LDA against the same mixture gives NbPS (Immm) (compare: mixture) an energy above the competing phase assemblage in the local-density approximation of 32 meV/atom. LDA against the same mixture gives orthorhombic intermetallic Hf₂Ti₅Al₁₃ (Pmmm, no. 47) (compare: mixture) an energy above the competing phase assemblage in the local-density approximation of 12 meV/atom. LDA against the same mixture predicts that tetragonal yttrium niobium silicide YNbSi (P4/nmm, no. 129) (compare: mixture) has an energy above the competing phase assemblage in the local-density approximation of -13 meV/atom. LDA against the same mixture gives spinel MgRh₂O₄ (compare: mixture) an energy above the competing phase assemblage in the local-density approximation of 42 meV/atom. LDA against the same mixture gives LuRe2BC (Cmcm) (compare: mixture) an energy above the competing phase assemblage in the local-density approximation of 21 meV/atom. LDA against the same mixture gives cubic intermetallic CaSn₃ (Pm-3m, no. 221) (compare: mixture) an energy above the competing phase assemblage in the local-density approximation of -75 meV/atom. LDA against the same mixture predicts that hexagonal thorium ruthenium silicide ThRu₃Si₂ (P6/mmm, no. 191) (compare: mixture) has an energy above the competing phase assemblage in the local-density approximation of 47 meV/atom. LDA against the same mixture predicts that cubic intermetallic WAl₁₂ (Im-3, no. 204) (compare: mixture) has an energy above the competing phase assemblage in the local-density approximation of -2 meV/atom. LDA against the same mixture predicts that cubic rhodium germanide Rh₃Ge₇ (Im-3m, no. 229) (compare: mixture) has an energy above the competing phase assemblage in the local-density approximation of -21 meV/atom. LDA against the same mixture gives hexagonal gallium hafnium nitride GaHf₁₁N₁₂ (P-6m2, no. 187) (compare: mixture) an energy above the competing phase assemblage in the local-density approximation of 54 meV/atom. LDA against the same mixture gives hexagonal zirconium tantalum boride ZrTa₆B₁₄ (P6/m, no. 175) (compare: mixture) an energy above the competing phase assemblage in the local-density approximation of 21 meV/atom. LDA against the same mixture predicts that trigonal LiBaHTe (P3m1, no. 156) (compare: mixture) has an energy above the competing phase assemblage in the local-density approximation of -14 meV/atom. LDA against the same mixture predicts that BaBeSi (P63/mmc) (compare: mixture) has an energy above the competing phase assemblage in the local-density approximation of 152 meV/atom. LDA against the same mixture predicts that cubic antiperovskite MgNi₃C (compare: mixture) has an energy above the competing phase assemblage in the local-density approximation of 48 meV/atom. LDA against the same mixture predicts that orthorhombic beryllium uranium oxide BeUO₄ (Cmcm, no. 63) (compare: mixture) has an energy above the competing phase assemblage in the local-density approximation of 78 meV/atom. LDA against the same mixture gives hexagonal tantalum tungsten silicide TaWSi₄ (P6₂22, no. 180) (compare: mixture) an energy above the competing phase assemblage in the local-density approximation of 33 meV/atom. LDA against the same mixture gives W2CO2 (P63/mmc) (compare: mixture) an energy above the competing phase assemblage in the local-density approximation of 27 meV/atom. LDA against the same mixture predicts that Heusler YPd₂Bi (compare: mixture) has an energy above the competing phase assemblage in the local-density approximation of 96 meV/atom.